First-principles data

Cs3TeI (P2_1/m, #11) was studied in r2SCAN+rVV10, where its net spin moment equals 0.00 μB per atom.

the Sc3Si5/Si interface with 3/3 ML Al in plane 1 and a doping concentration of 3 × 10²⁰ cm⁻³ was studied in our DFT code (PBE), where its work of separation W_sep equals 2.20 J/m2, its depth of the Fermi energy within the bands of the slab itself equals 0.00 eV, its log₁₀ ρc (n-type) equals -9.17 Ω cm² and its log10 of the p-type contact resistance-area product equals -8.83 Ω cm².

CoInO3 (cobalt indium oxide) (P2_1/m, #11) was studied in r2SCAN+U, where its net spin moment equals 0.00 μB per atom.

Ru(0001)-supported Pt3Ge at a temperature of 150 °C was studied in our DFT code (PBE), where its minimum exchange energy with the second layer equals 0.94 eV, its M–CO stretching frequency of atop CO equals 458 cm-1, its C–O stretching wavenumber of CO adsorbed at a top site equals 2067 cm-1, its desorption temperature equals 327 K and its adsorbed CO coverage equals 0.25 ML.

KAuS (potassium gold sulfide) (Cmcm, #63) was studied in r2SCAN+rVV10, where its ρ equals 5.65 g/cc, its E_compound − E_competing phases equals -22 meV/atom and its E_coh equals 3.45 eV per atom.

Within DFT-HSE06, BaOsO5 (barium osmium oxide) (Cm, #8) is found to have a calculated smallest direct band-gap energy Eg,dir of 2.73 eV.

Pd3As (palladium arsenide) (I-4, #82) was studied in DFT-r2SCAN, where its calculated E_gap equals 0.00 eV.

Within DFT-HSE06, In(SO4)(OH) (Cc, #9) is found to have a calculated smallest direct band-gap energy Eg,dir of 5.67 eV.

Ba3SbO (Pm-3m, #221) was studied in r2SCAN+rVV10, where its cell volume per atom equals 31.0 Å³ per atom.

Within r2SCAN (on a learned potential's structures, which DFT didn't relax again where its forces were small, with any size correction from that potential's own relaxations), sodium thioarsenate (P-42_1c, #114) (ion: Na, by: vacancy, directions: 3) is found to have an activation barrier for sodium vacancy migration in three dimensions of 0.11 eV.

Within DFT-r2SCAN, cubic boron nitride is found to have an electronic part of the relative permittivity at the r²SCAN level of 4.43. Experimentally, it has an electronic permittivity of 4.5 (zincblende).

TlScO2 (thallium scandium oxide) (R-3m, #166) was studied in r2SCAN+rVV10, where its net spin moment equals 0.00 μB per atom.

Within r2SCAN+rVV10, the (110) surface plane of NaCaP (sodium calcium phosphide) (F-43m, #216) is found to have a surface energy σ of 0.75 J/m2.

intermetallic CaLa2Ir2 (Cmmm, #65) was studied in r2SCAN+rVV10, where its ρ equals 8.58 g/cc, its E_compound − E_competing phases equals 65 meV/atom, its E_coh equals 5.72 eV per atom and its DOS at EF equals 0.42 per eV per atom.

B1 silver(I) chloride was studied in DFT-HSE06, where its calculated E_gap equals 2.41 eV. Measurements on it find a band gap of 3.2 eV (indirect).

PbZnCl6 (lead zinc chloride) (C2, #5) was studied in r2SCAN+rVV10, where its formation enthalpy equals -1.09 eV per atom.

AcScO3 (actinium scandium oxide) (R-3c, #167) was studied in DFT-r2SCAN, where its cell volume per atom equals 13.9 Å³ per atom.

Within HSE06+D3, HgGa2Se2S2 (C2, #5) is found to have a cell volume per atom of 23.2 Å³ per atom.

Au on the Pd(100) seed (−2% strain, 0.001 ML/s deposition at 280 K) was studied in VASP (PBE), where its E_diff (terrace) equals 0.552 eV, its total barrier for downward step crossing equals 0.488 eV, its log₁₀ of the island number density in cm⁻² equals 12.37, its fraction of the seed layer still exposed at 1 ML equals 2.65 % and its fraction of atoms exchanged into the seed layer equals 0.0 %.

Within DFT-r2SCAN, Mn4Ni5Sb4 (manganese nickel antimonide) (P-4m2, #115) is found to have a cell volume per atom of 16.1 Å³ per atom.

Within r2SCAN+rVV10, the (10-10) surface of Ti3Rh2In3 (P-62m) is found to have a work function of 4.34 eV.

MoS2–WS2 alloy (30% WS2) doped with Nb to 10^20.7 cm⁻³, grown at 800 °C, anion share 0.75 and a hydrogen partial pressure of 10^−4 bar, with a post-growth anneal at 675 °C was studied in our DFT code (r2SCAN) (remark: hydrogen from H2 or its compound with the anion, whichever gives it the lower chemical potential; in holes, at the solubility limit), where its common logarithm of the doping limit per cubic centimetre equals 20.65.

Within PET-MAD, by classical dynamics, Ba3Ni2F14 (barium nickel fluoride) (C2/m, #12) (element: F, temperature: 800, vacancies: 0) (remark: an upper limit) is found to have a log10 of the F tracer diffusivity (or its upper bound) at 800 K in the defect-free crystal from universal MLIP molecular dynamics of -8.05 cm²/s and a base-10 logarithm of the fluorine ionic conductivity (or its upper limit) in the pristine crystal at 800 K from molecular dynamics with a universal interatomic potential of -2.99 S/cm.

Rh2In2Sb (rhodium indium antimonide) (P-3m1, #164) was studied in DFT-r2SCAN, where its ρ equals 9.57 g/cc, its E_compound − E_competing phases equals 59 meV/atom, its E_coh equals 4.07 eV per atom and its DOS at EF equals 0.27 per eV per atom.